{"formula": "Cu (copper)", "sg": "Fm-3m, #225", "case": "random distribution of Hf on the Cu sublattice, N_defects/N_sites = 12.0/100", "xc": "GGA-PBEsol", "Fermi-level DOS per atom [states/(eV atom)]": 0.41}
{"formula": "a-InGaZnO (In:Ga:Zn = 5:1:3)", "case": "O atom (bonded to 2 In and 1 Zn; to 3 In and 1 Zn without the defect; 3.34 Å from the defect) at interstitial H (charge +1; as a hydroxyl; nearest metals In at 2.5 Å, Ga at 2.5 Å, Zn at 2.9 Å, In at 2.9 Å and In at 3.1 Å)", "xc": "r²SCAN", "remark": "such values missed their lab check; a learned potential made the glass; includes a lasting rearrangement of the glass", "NQCC C_Q for ¹⁷O [MHz]": 4.90, "electric field gradient asymmetry parameter": 0.62}